Simulation summary

With DFT (r2SCAN), we obtain for a Zn atom (with a share of the trapped electrons; neighbours O at 1.98 and 1.99 Å; nearest metal Zn at 2.36 Å; 1.65 Å from the defect) at an O vacancy (charge 0; the missing O was bonded to 1 In and 3 Zn; nearest metals Zn at 1.6 Å, Zn at 2.1 Å, Zn at 2.3 Å, In at 2.6 Å and Zn at 3.3 Å) in amorphous In-Zn oxide (In:Zn = 1:5) (remark: not checked against measurements; a learned potential made the glass; with the core hole its sign may differ) an initial-state chemical shift of the Zn 1s binding energy from its mean in the defect-free film of 1.27 eV and a ΔE_B(Zn 1s, initial state) with respect to the same site in the defect-free cell of 0.76 eV.